First-principles data

[DFT-PBEsol] orthorhombic Hf₂ZrTa₃Fe₆ (space group #65): DOS within ~0.4 eV of EF = 0.748 states/eV per atom, spin polarization ratio near the Fermi energy = 48.26 %, isotropic shear modulus μ (Hill approximation) = 71.28 GPa, Hill-averaged Young's modulus = 191.7 GPa, maximum atom-resolved spin moment = 0.701 Bohr magnetons, polycrystalline Poisson's ratio ν (Hill average) = 0.345
[DFT-r2SCAN] Cd3SeTe2 (space group C2/c): DOS within ~0.4 eV of EF = 0.247 states/eV per atom
[DFT-PBEsol] trigonal HfNbVN₃ (space group #149): DOS within ~0.4 eV of EF = 0.474 states/eV per atom, spin polarization ratio near the Fermi energy = -8.27 %, isotropic shear modulus μ (Hill approximation) = 170.4 GPa, Hill-averaged Young's modulus = 428.1 GPa, elastic tensor component C11 = 448.6 GPa, elastic tensor component C12 = 183.4 GPa
[WC] Ta3Nb3Cd3Ag (space group Amm2): DOS within ~0.4 eV of EF = 0.626 states/eV per atom
[DFT-r2SCAN] L10 NiPd (remark: doubtful): DOS within ~0.4 eV of EF = 1.330 states/eV per atom, maximum zone-centre phonon frequency ω_max of the modelled cell = 237.0 cm^-1, maximum atom-resolved spin moment = 0.869 Bohr magnetons
[TM] NbS (space group P-6m2): DOS within ~0.4 eV of EF = 0.605 states/eV per atom
[DFT-PBEsol] Cr3Si-type Nb₃Rh: DOS within ~0.4 eV of EF = 0.911 states/eV per atom, isotropic shear modulus μ (Hill approximation) = 92.71 GPa, Hill-averaged Young's modulus = 243.9 GPa, elastic tensor component C11 = 411.6 GPa, elastic tensor component C12 = 124.0 GPa, elastic tensor component C44 = 68.59 GPa
[DFT-r2SCAN] trigonal Ga₂AlN₂As (space group #156), at a pressure of 2 GPa: DOS within ~0.4 eV of EF = 0.100 states/eV per atom
[r2SCAN+SOC] orthorhombic Ir₆Zn₃ZrAl₂ (space group #71): DOS within ~0.4 eV of EF = 0.231 states/eV per atom, enthalpy of mixing ΔH_mix from the Fm-3m end members Ir₂ZnAl and Ir₂ZnZr = -2.605 meV per atom
[DFT-r2SCAN] orthorhombic Ga₂BiSbS₈ (space group #65): DOS within ~0.4 eV of EF = 0.409 states/eV per atom
[optB88-vdW] tetragonal LaScMo₁₀ (space group #139): DOS within ~0.4 eV of EF = 0.793 states/eV per atom
[HISS] orthorhombic WPt (space group #51): DOS within ~0.4 eV of EF = 0.341 states/eV per atom, isotropic shear modulus μ (Hill approximation) = 187.7 GPa, Hill-averaged Young's modulus = 477.7 GPa, maximum zone-centre phonon frequency ω_max of the modelled cell = 200.9 cm^-1, polycrystalline Poisson's ratio ν (Hill average) = 0.272, polycrystalline longitudinal sound velocity = 5.341 km s⁻¹
[r2SCAN+SOC] cubic PtMg₂ (space group #225) (remark: doubtful): DOS within ~0.4 eV of EF = 0.313 states/eV per atom
[DFT (LDA)] orthorhombic CrAu₅ (space group #65), -2.25% biaxial (001) strain at constant perpendicular cell length: DOS within ~0.4 eV of EF = 0.458 states/eV per atom, maximum atom-resolved spin moment = 3.506 Bohr magnetons
[MGGAC] cubic GaAs₂ (space group #205) (remark: doubtful): DOS within ~0.4 eV of EF = 0.485 states/eV per atom
[MS2] orthorhombic La₃ZnCdSn₂ (space group #44): DOS within ~0.4 eV of EF = 0.858 states/eV per atom
[DFT-r2SCAN] orthorhombic ordered Hf₀.₂₅Zr₀.₂₅Ti₀.₅TaGe (space group #38): DOS within ~0.4 eV of EF = 0.507 states/eV per atom, maximum zone-centre phonon frequency ω_max of the modelled cell = 267.7 cm^-1
[r2SCAN+rVV10] tetragonal Sc₆CoNi₃Zn₂ (space group #107): DOS within ~0.4 eV of EF = 0.629 states/eV per atom
[DFT-HSE06] Sn2GeSi9 (space group P3m1), +2.4% uniaxial strain along [0001]: DOS within ~0.4 eV of EF = 0.079 states/eV per atom, strain energy = 7.187 meV per atom, σ_uniaxial (tensile > 0) = 4.189 GPa
[MS1] MnFe2Al3 (space group Cmmm): DOS within ~0.4 eV of EF = 0.484 states/eV per atom, maximum atom-resolved spin moment = 2.936 Bohr magnetons
[BEEF-vdW] orthorhombic Ag₅Pt (space group #47): DOS within ~0.4 eV of EF = 0.322 states/eV per atom
[AM05] trigonal Ga₃N₂As (space group #156), +2% biaxial (10-10) strain at constant perpendicular cell length: DOS within ~0.4 eV of EF = 0.102 states/eV per atom
[vdW-DF-cx] monoclinic Y₃HfZr₂P₆ (space group #12): DOS within ~0.4 eV of EF = 0.370 states/eV per atom
[LAK] Mg4IrCu (space group I422): DOS within ~0.4 eV of EF = 0.269 states/eV per atom
[N12-SX] Mn (space group Fm-3m): DOS within ~0.4 eV of EF = 0.595 states/eV per atom
[DFT-PBEsol] diamond-cubic Ge (space group Fd-3m): DOS within ~0.4 eV of EF = 0.041 states/eV per atom
[DFT (LDA)] tetragonal LaCr₂Si₂C (space group #123): DOS within ~0.4 eV of EF = 0.776 states/eV per atom
[DFT-r2SCAN] A15 Mo₃Ge: DOS within ~0.4 eV of EF = 0.473 states/eV per atom
[DFT-PBEsol] monoclinic ordered Pb₂HgS₁.₅Se₁.₅ (space group #12): DOS within ~0.4 eV of EF = 0.158 states/eV per atom
[DFT-HSE06] tetragonal CuTi₂P₃ (space group #115): DOS within ~0.4 eV of EF = 0.320 states/eV per atom
[r2SCAN+rVV10] trigonal Sn₂GeC₉ (space group #156): DOS within ~0.4 eV of EF = 0.164 states/eV per atom
[WC] trigonal ZrSc₂Al₉ (space group #164): DOS within ~0.4 eV of EF = 0.345 states/eV per atom